Simulation summary

At the r2SCAN level, an interstitial O2 molecule in amorphous InGaZnO4 of low density (4.75 g/cm³) (charge -1, as a superoxide ion, with O bonded to In at 2.30 Å, and O bonded to In at 2.43 Å, In at 2.47 Å) (remark: a learned potential made the glass) shows a d(O–O) of 1.327 Å, a highest local vibrational mode frequency of the defect (harmonic, frozen host) of 1166 cm^-1 and an average Bader effective charge of the O in question of -0.39 e.

At the r2SCAN level, an interstitial O2 molecule in amorphous In-Ga oxide (In:Ga = 2:1) (charge -1, as a superoxide ion, with O bonded to Ga at 2.16 Å, and O bonded to In at 2.31 Å) (remark: a learned potential made the glass) shows a d(O–O) of 1.318 Å, a highest local vibrational mode frequency of the defect (harmonic, frozen host) of 1206 cm^-1 and an average Bader effective charge of the O in question of -0.40 e.

At the r2SCAN level, an interstitial O2 molecule in a-InZnO with In:Zn = 1:5 (charge -1, as a superoxide ion, with O bonded to Zn at 2.11 Å, Zn at 2.12 Å, and O bonded to Zn at 2.22 Å) (remark: a learned potential made the glass) shows a d(O–O) of 1.337 Å, a highest local vibrational mode frequency of the defect (harmonic, frozen host) of 1101 cm^-1 and an average Bader effective charge of the O in question of -0.45 e.

According to r2SCAN, an interstitial O2 molecule in a-GaZnO with Ga:Zn = 1:2 (charge -2, as a peroxide ion, with O bonded to Zn at 1.97 Å, Zn at 2.00 Å, and O bonded to Ga at 1.98 Å, Zn at 1.98 Å) (remark: a learned potential made the glass) has a d(O–O) of 1.468 Å, a highest local vibrational mode frequency of the defect (harmonic, frozen host) of 891 cm^-1 and an average Bader effective charge of the O in question of -0.71 e.

At the r2SCAN level, interstitial O in amorphous In-Ga-Zn oxide (In:Ga:Zn = 3:1:1) (charge 0, as a peroxide ion, with O bonded to Ga at 2.08 Å, In at 2.11 Å, and O bonded to In at 2.18 Å, In at 2.24 Å, In at 2.43 Å) (remark: a learned potential made the glass) shows a d(O–O) of 1.460 Å, a highest local vibrational mode frequency of the defect (harmonic, frozen host) of 924 cm^-1 and an average Bader effective charge of the O in question of -0.70 e.

At the r2SCAN level, a peroxide-type STH defect (q = +2) in a-Ga2O3 (charge +2, as a peroxide ion, with O bonded to Ga at 1.88 Å, Ga at 2.02 Å, and O bonded to Ga at 1.89 Å) (remark: a learned potential made the glass) shows a d(O–O) of 1.485 Å, a highest local vibrational mode frequency of the defect (harmonic, frozen host) of 877 cm^-1 and an average Bader effective charge of the O in question of -0.69 e.

According to r2SCAN, an interstitial O2 molecule in a-InGaO with In:Ga = 1:2 (charge -1, as a superoxide ion, with O bonded to In at 2.22 Å, and O bonded to Ga at 2.06 Å) (remark: a learned potential made the glass) has a d(O–O) of 1.324 Å, a highest local vibrational mode frequency of the defect (harmonic, frozen host) of 1186 cm^-1 and an average Bader effective charge of the O in question of -0.38 e.

According to r2SCAN, an O2 molecule at an interstitial site in amorphous InGaZnO with an In:Ga:Zn ratio of 2:1:2 (charge 0, as a triplet O2 molecule, with O bonded to In at 2.57 Å, and O bonded to no metal) (remark: a learned potential made the glass) has a d(O–O) of 1.219 Å, a highest local vibrational mode frequency of the defect (harmonic, frozen host) of 1461 cm^-1 and an average Bader effective charge of the O in question of -0.11 e.

At the r2SCAN level, an interstitial O2 molecule in a-GaZnO with Ga:Zn = 5:1 (charge -2, as a peroxide ion, with O bonded to Ga at 1.95 Å, Ga at 2.21 Å, Ga at 2.23 Å, and O bonded to Zn at 1.93 Å, Zn at 2.01 Å) (remark: a learned potential made the glass) shows a d(O–O) of 1.479 Å, a highest local vibrational mode frequency of the defect (harmonic, frozen host) of 898 cm^-1 and an average Bader effective charge of the O in question of -0.72 e.